When interstitial O in amorphous Ga-Zn-O with an Ga/Zn atomic ratio of 1/2 (at a site where it rests at charge 0 as a peroxide ion, with O bonded to Zn at 1.97 Å, Zn at 2.04 Å, Zn at 2.20 Å, and O bonded to Zn at 2.01 Å, Ga at 2.20 Å, Zn at 2.50 Å, Fermi level at the conduction band minimum, against ½O2) is calculated with DD-PBE0 (remark: a learned potential made the glass; not checked against measurements, and a related check on crystals missed; a single hole may be bound too weakly; one site in one model), the formation energy (charge -1) is -0.77 eV.
We ran r2SCAN on a free-standing 0.43 nm thick (0001) film of TaN [P-6m2] (3 atomic layers, both faces Ta-terminated) (remark: magnetic here, unlike the bulk, perhaps spuriously) and found that its relaxed interlayer spacing (layers 1 and 2 from the top) is 1.439 Å and its relaxed interlayer spacing (layers 2 and 3 from the top) is 1.439 Å.
We ran r²SCAN with semicore states on an In atom (bonded to 6 O at 2.14 to 2.31 Å) in amorphous oxide with a metal composition of In:Ga:Zn = 3:1:2 (defect-free, quenched sample 1) (remark: such values missed their lab check, which had only other elements; a learned potential made the glass) and found that its quadrupole coupling C_Q of ¹¹⁵In is 158 MHz.
When the reaction SiHCl3(g) → SiHCl2* + Cl* (dissociative adsorption; SiHCl2 goes to the Sn atom and Cl to the Si atom) at the two atoms of one dimer (bare Si and bare Sn) on Si(001)-(2×1):H surface, apart from the reacting sites (2.36 nm² cell) is calculated with HSE06-D3(BJ)//r²SCAN+rVV10 (remark: r2SCAN+rVV10 missed its lab check on barriers), the activation barrier (from the adsorbed state) is 0.48 eV, the transition-state energy (relative to the separated reactants) is -0.07 eV, the reverse barrier is 2.00 eV and the overall barrier (largest rise from any state to a later one) is 0.48 eV.
When a Ga atom (neighbours O at 1.86, 1.87 and 1.89 Å; H at 1.64 Å; nearest metal Ga at 3.22 Å; 1.64 Å from the defect) at an O vacancy holding two H (charge +2; as one H on metal and a hydroxyl; the missing O was bonded to 1 In and 3 Ga; nearest metals Ga at 1.9 Å, Ga at 2.2 Å, Ga at 2.3 Å, In at 2.5 Å and Ga at 3.6 Å) in a-InGaO (In:Ga = 1:5) is calculated with HSE06 ΔSCF on r²SCAN geometries (remark: not checked against measurements; a learned potential made the glass; without the cell's charged background, about 0.2 eV higher per unit of positive charge), the core-level Ga 2p binding-energy shift (relative to its element's mean in the defect-free film) is 0.52 eV.
We ran r²SCAN+rVV10 on a full inhibitor layer of pentanenitrile (bound by BuCN + H* → C5H10N*) on a-HfO2 slab with 6.7 surface OH per nm² (1.19 nm² cell, 3.3 molecules per nm²) (remark: one patch of a glass that a learned potential made; this layer may not form) and found that its highest occupied level of the slab (relative to vacuum) is -5.24 eV and its lowest unoccupied level of the slab (relative to vacuum) is -0.93 eV.
When a 5-layer stack of WSe2 in AbA BcB CaC AbA BaB stacking (sites lettered from the bottom, anions in capitals) is calculated with r²SCAN+rVV10 (remark: not checked against measurements), the interlayer binding energy (per interface) is 22.05 meV/Å², the electrostatic potential step (vacuum above minus below) is -145.7 mV and the out-of-plane 2D polarization (positive upward) is -1.290 pC/m.
When the gas-phase reaction WF6 + Si(OH)2(OSiH3)2 → W(OSi(OH)(OSiH3)2)F5 + HF (second reactant: a molecular model of a geminal silanol; surface modeled: silica) is calculated with r²SCAN-D4//ωB97X-D3(BJ) (remark: not checked against measurements), the activation enthalpy at 298 K (from separated reactants, singlet path) is 43.3 kJ/mol.